Q: What does r²SCAN give for Pd4Ge4Se3S (space group P1)?
A: The computed band gap is 0.00 eV.

Task: estimate the PET-OMAD-S (machine-learned potential) result for Zr8Au4Zn3Hg (space group Immm).
Answer: bulk modulus 116 GPa

Q: What does PBEsol give for the neutral point defect V_{Fe} in A-site-ordered perovskite Cu3Fe4LaO12 (40-atom cell, μi = μi(pure element))?
A: The E_f is 3.43 eV.

Task: estimate the HSE06 result for a (10-10) surface slab of Fe-Co-Ni compound Fe6Co5Ni (roughly 10 Å in thickness, a {211} face of the cubic parent, outermost iron substituted with ruthenium).
Answer: computed band gap 0.00 eV

Q: What does LDA give for the point defect S_{Te} (next to 1 Ti and 2 Zr) in ordered Zr0.5Ti0.5Te2 (space group P2/m) (1 in every 16 substituted)?
A: The energy of substitution is -1.13 eV.

Task: estimate the r²SCAN result for a (110)-oriented surface of Nb-Ir-Rh compound Nb5IrRh4 (space group P4/mmm) (film 6.0 angstroms in thickness).
Answer: electronic DOS in a window of about ±0.2 eV centered on the Fermi energy 0.977 states/eV per atom

Q: What does WC+SOC give for Cs2Rb2AgAuP2 (space group C2)?
A: The mh* (harmonic average over directions) is 1.690 m_0.

Task: estimate the HSEsol result for the point defect Ce_{Zr} in rock salt ZrN (space group Fm-3m) (1 in every 16 substituted).
Answer: electronic DOS in a window of about ±0.4 eV centered on the Fermi energy 0.288 states/eV per atom

Q: What does r²SCAN give for Zn2Si2PSb2As (space group C2)?
A: The average electron effective mass is 0.15 m_0.

Q: What does PBEsol give for the neutral point defect V_{Nb} in Nb-Ir compound NbIr7 (space group Fm-3m) (32-site supercell)?
A: The electronic DOS in a window of about ±0.4 eV centered on the Fermi energy is 0.812 states/eV per atom.

Task: estimate the HSE06 result for the point defect Hf_{Ni} in nickel boride Ni2B (space group I4/mcm) (1 in every 16 substituted).
Answer: electronic DOS in a window of about ±0.4 eV centered on the Fermi energy 0.293 states/eV per atom

Q: What does MS0 give for a (100)-oriented surface of Ru-Rh compound RuRh8 (space group I4/mmm) (film 16.0 angstroms in thickness) (remark: doubtful: it includes the strain energy of another functional's geometry)?
A: The specific surface energy is 2.80 J/m^2.

Task: estimate the SevenNet-0 (machine-learned potential) result for the La-Ag-Pb compound La5AgPb3 (space group P63/mcm).
Answer: mean atomic volume 32.6 Å³/atom

Q: What does HSE06 give for the point defect Mn_{Cu} (site 3 of 3) in Pt-Cu-Zn compound Pt2Cu5Zn (space group Pbam) (1 in every 20 substituted) (remark: doubtful: it includes the strain energy of another functional's geometry)?
A: The energy of substitution is -0.49 eV.

Task: estimate the r²SCAN result for the point defect Sr_{Ac} in actinium scandium oxide AcScO3 (space group Imma) (1 in every 8 substituted).
Answer: lattice constant a 5.775 Å, b-axis lattice constant 8.188 Å, length of lattice vector c 5.849 Å, average bond length at the dopant site (5 nearest neighbors) 2.617 Å and change in cell volume per atom -0.291 %

Task: estimate the r²SCAN result for a neutral Ni vacancy in NiSi2 (space group Fm-3m) (24-atom cell, Si-rich).
Answer: E_f 1.46 eV